DFT results

Q: What does DFT (r2SCAN) give for tetragonal InS (I4/mmm)?
A: The nearest neighbours (In–S) is 2.53 Å.

Task: estimate the DFT (r2SCAN) result for Sr2HfRuO6 (I4/m).
Answer: nearest neighbours (Ru–O) 1.98 Å, nearest neighbours (Hf–O) 2.06 Å and nearest neighbours (Sr–O) 2.63 Å

Q: What does DFT (r2SCAN) give for orthorhombic Bi3SnO7 (C2221)?
A: The nearest neighbours (Sn–O) is 2.04 Å and the nearest neighbours (Bi–O) is 2.22 Å.

Q: What does DFT (r2SCAN) give for tetragonal Sc5GeTe4 (I4/m)?
A: The nearest neighbours (Sc–Ge) is 2.64 Å and the nearest neighbours (Sc–Te) is 2.92 Å.

Task: estimate the DFT (r2SCAN) result for triclinic Nd2Cu(SO4)2(TeO3)2 (P-1).
Answer: nearest neighbours (S–O) 1.46 Å, nearest neighbours (Te–O) 1.89 Å, nearest neighbours (Cu–O) 1.94 Å and nearest neighbours (Nd–O) 2.39 Å

Task: estimate the DFT (r2SCAN) result for orthorhombic Tl2AlF5 (Cmcm).
Answer: nearest neighbours (Al–F) 1.79 Å and nearest neighbours (Tl–F) 2.90 Å

Task: estimate the DFT (r2SCAN) result for V3B4 (Immm).
Answer: nearest neighbours (B–B) 1.72 Å and nearest neighbours (V–B) 2.20 Å

Task: estimate the r2SCAN+U result for monoclinic TaVO4 (P2/c).
Answer: nearest neighbours (Ta–O) 1.90 Å and nearest neighbours (V–O) 2.00 Å

Q: What does DFT (r2SCAN) give for tetragonal La5Cu5O13 (P4/m)?
A: The nearest neighbours (Cu–O) is 1.89 Å and the nearest neighbours (La–O) is 2.51 Å.

Q: What does r2SCAN+U give for monoclinic Bi5V2O12 (C2)?
A: The nearest neighbours (V–O) is 1.75 Å and the nearest neighbours (Bi–O) is 2.31 Å.

Q: What does DFT (r2SCAN) give for tetragonal TbCoC (P42/mmc)?
A: The nearest neighbours (Co–C) is 1.82 Å and the nearest neighbours (Tb–C) is 2.52 Å.

Q: What does r2SCAN+rVV10 give for orthorhombic CsCu2Br3 (Cmcm)?
A: The nearest neighbours (Cu–Br) is 2.45 Å and the nearest neighbours (Cs–Br) is 3.61 Å.